DFT results

compound, case, method, remark, "Cu 2p3/2 binding energy (referenced to the Fermi level, calibrated to one measured line) [eV]", ΔBE(Cu 2p3/2) vs. the substrate peak [eV]
clean (111) surface of copper, "surface Cu atom (bonded to 9 Cu, and to N of the adsorbate; 0.1 Å above the adsorbate-free surface's top heavy atom; one of 2 alike) beside intact adsorbed benzotriazole, θ = 1.14 nm⁻²", RPBE ΔSCF on r²SCAN+rVV10 geometries, "its lab check passed, but had no case like this", 932.65, -0.16